1. Al1 Be1 Se4 Tl1 (I-4): BEEF-vdW computed smallest direct gap 0.727 eV
2. Li3 P1 S4 (P-43m): DFT-r2SCAN mean lattice thermal conductivity at 300 K 2.369 W/(m K), mean lattice thermal conductivity at 300 K with a single isotope of each element 2.372 W/(m K)
3. Ga1 K1 S3 Se1 Sn1 (P1): DFT-PBEsol energy of formation -0.71 eV/atom
4. Ga1 O1 (Immm), at 2 GPa: DFT-r2SCAN computed band gap 2.48 eV
5. As3 B4 Ga1 P1 Sb1 (P1), -0.8% uniaxial strain along [100]: B1WC computed smallest direct gap 2.567 eV
6. Al1 S1 Si1 (R-3m): DD-PBE0 computed band gap 1.61 eV
7. Ag1 Ga2 Zr1 (P4/mmm), at 6 GPa: DFT-HSE06 lowest optical phonon at the zone centre (negative if imaginary) 103.2 cm⁻¹
8. ordered In0.5Al0.5S (I4/mcm): SG4 (remark: without LO-TO splitting) top optical phonon 509 cm-1